First-principles data

## Ti₆AuAs₂ [No. 189], (101̄0) surface plane, 6.1 Å film
r2SCAN meta-GGA results
mean nearest-neighbour distance: 2.635 Å
film thickness measured between the outermost atomic centers: 4.347 Å
smallest interatomic separation: 2.623 Å

## elemental rubidium [No. 139], (001) surface plane, 21.3 Å film
LDA+SOC results
N(E) within ~0.2 eV of EF: 1.013 states/eV per atom

## Pt5Ni3Si8 [Pm], neutral Si vacancy (site 7 of 8), 32-atom cell, from the pure elements
vdW-DF3-opt2 results
remark: doubtful: it includes the strain energy of another functional's geometry
formation energy E_f: 1.31 eV

## HfSn₄SSe₉, Al substituting for Sn (Al_Sn) (site 2 of 4) in a sheet, 12.5% Al
HSE06 hybrid DFT results
remark: doubtful
M_tot per cell: 0.000 Bohr magnetons
largest single-site spin moment (m_max): 0.109 Bohr magnetons